Simulation summary

Compound & System & Theory & Result \\
\hline
the first transition state in the aqueous cleavage of the Si-O bond of Si(OH)3-OAl(OH)2(H2O) (a cluster model of a silicate of Al) by HF2⁻ & 3 further explicit waters, etchant at 1 mol/L, associative path; at this point: Si-F forms and H transfer & B3LYP-D4/C-PCM & Si-O distance (bond to the leaving group) 1.611 Å; magnitude of the imaginary frequency 179 cm-1; Si-F distance (forming bond) 2.196 Å; angle between the forming bond and the bond to the leaving group 87 degrees \\
aqueous Si(CH=CH2)(OH)2-OSiH3 & before any attack on the bond shown by the dash & B3LYP-D4/C-PCM & Si-O distance (bond to the leaving group) 1.632 Å \\
gaseous Si(OMe)3 & name: trimethoxosilicon & ωB97X-D3(BJ) & Si-O distance (center to ligand) 1.641 Å; O-Si-O angle 108 degrees \\
first intermediate in the aqueous cleavage of the Si-O bond of Si(OH)3-OSi(OH)3 (a cluster model of SiO2) by acid hydrolysis with H3O⁺ & 4 further explicit waters, etchant at 1 mol/L, associative path; at this point: adduct & B3LYP-D4/C-PCM & Si-O distance (bond to the leaving group) 1.636 Å \\
first intermediate in the aqueous cleavage of the Si-O bond of Si(OSiH3)2(OH)-OSiH3 (a cluster model of SiO2) by water & 3 further explicit waters, in pure water, associative path; at this point: adduct & B3LYP-D4/C-PCM & Si-O distance (bond to the leaving group) 1.658 Å \\
second transition state in the aqueous cleavage of the Si-O bond of SiF3-OH by OH⁻ & 3 further explicit waters, etchant at 1 mol/L, associative path; at this point: Si-O forms & B3LYP-D4/C-PCM & Si-O distance (bond to the leaving group) 1.716 Å; magnitude of the imaginary frequency 99 cm-1; Si-O distance (forming bond) 2.475 Å; angle between the forming bond and the bond to the leaving group 81 degrees \\
first transition state in the aqueous cleavage of the Si-O bond of Si(OH)3-OB(OH)2 (a cluster model of borosilicate glass) by HF with H3O⁺ & 3 further explicit waters, etchant at 1 mol/L, its parts already together, associative path; at this point: Si-F forms and 2 H transfers & B3LYP-D4/C-PCM & Si-O distance (bond to the leaving group) 1.608 Å; magnitude of the imaginary frequency 258 cm-1; Si-F distance (forming bond) 2.229 Å; angle between the forming bond and the bond to the leaving group 85 degrees \\
the second transition state in the aqueous cleavage of the Si-O bond of Si(OH)2-O in the ring Si(OH)2O(Si(OH)2O)3 (a cluster model of SiO2) by H3PO4 & 3 further explicit waters, etchant at 1 mol/L, associative path; at this point: Si-O breaks and H transfer & B3LYP-D4/C-PCM & Si-O distance (bond to the leaving group) 1.922 Å; magnitude of the imaginary frequency 426 cm-1 \\
product complex of the gas-phase silylation Cu(acac)2 + Si2H6 → Cu(SiH3)(acac) + SiH3OC(CH3)(CHC(CH3)(O)) & doublet; acac: acetylacetonate & ωB97X-D3(BJ) & Si-O distance (bond that the reaction forms) 1.70 Å; Si-O Mayer bond order (bond that the reaction forms) 1.01 \\
first transition state in the aqueous cleavage of the Si-O bond of Si(OH)-O at a corner of the prism Si6O9, on the edge between its two triangles, whose other corners bear H (a cluster model of SiO2) by water & 3 further explicit waters, in pure water, associative path; at this point: Si-O forms & B3LYP-D4/C-PCM & Si-O distance (bond to the leaving group) 1.639 Å; magnitude of the imaginary frequency 112 cm-1; Si-O distance (forming bond) 2.454 Å; angle between the forming bond and the bond to the leaving group 79 degrees \\
the third transition state in the aqueous cleavage of the Si-O bond of SiF3-OSiH3 (a cluster model of SiO2) by acid hydrolysis with H3O⁺ & 3 further explicit waters, etchant at 1 mol/L, associative path; at this point: H transfer & B3LYP-D4/C-PCM & Si-O distance (bond to the leaving group) 1.817 Å; magnitude of the imaginary frequency 212 cm-1 \\
prereaction complex for gas-phase formation of Si(OCH$_{3}$)$_{2}$(N(SiH$_{3}$)$_{2}$)(CH$_{2}$CH$_{2}$CH$_{3}$) and CH$_{3}$OH from Si(OCH$_{3}$)$_{3}$(CH$_{2}$CH$_{2}$CH$_{3}$) and SiH$_{3}$NHSiH$_{3}$ & singlet; second reactant: a molecular model of an imide bridge; surface modeled: silicon nitride & ωB97X-D3(BJ) & Si-O distance (bond that the reaction breaks) 1.65 Å; Si-O Mayer bond order (bond that the reaction breaks) 1.12; H-N distance (bond that the reaction breaks) 1.02 Å; H-N Mayer bond order (bond that the reaction breaks) 0.89; Si-N distance (bond that the reaction forms) 3.78 Å; Si-N Mayer bond order (bond that the reaction forms) 0.00 \\
Si(OSiH$_{3}$)F$_{2}$-OSiH$_{3}$ cluster model of SiO$_{2}$ in the second intermediate state of silicon–oxygen bond scission by NH$_{2}$O⁻ in water & 3 further explicit waters, etchant at 1 mol/L, associative path; at this point: adduct & B3LYP-D4/C-PCM & Si-O distance (bond to the leaving group) 1.752 Å \\
first transition state in the aqueous cleavage of the Si-O bond of Si(OH)3-OH by NH2OH (by its O) & 3 further explicit waters, etchant at 1 mol/L, associative path; at this point: Si-O forms & B3LYP-D4/C-PCM & Si-O distance (bond to the leaving group) 1.639 Å; magnitude of the imaginary frequency 150 cm-1; Si-O distance (forming bond) 2.309 Å; angle between the forming bond and the bond to the leaving group 86 degrees \\
first transition state in the aqueous cleavage of the Si-O bond of SiF2-O in the ring SiF2O(SiH2O)4 (a cluster model of SiO2) by HF2⁻ & 3 further explicit waters, etchant at 1 mol/L, associative path; at this point: Si-F forms & B3LYP-D4/C-PCM & Si-O distance (bond to the leaving group) 1.612 Å; magnitude of the imaginary frequency 181 cm-1; Si-F distance (forming bond) 2.272 Å; angle between the forming bond and the bond to the leaving group 82 degrees \\
third transition state in the aqueous cleavage of the Si-O bond of SiF2-O in the ring SiF2O(SiH2O)2 (a cluster model of strained SiO2) by H3PO4 & 3 further explicit waters, etchant at 1 mol/L, associative path; at this point: Si-O breaks & B3LYP-D4/C-PCM & Si-O distance (bond to the leaving group) 2.103 Å; magnitude of the imaginary frequency 62 cm-1 \\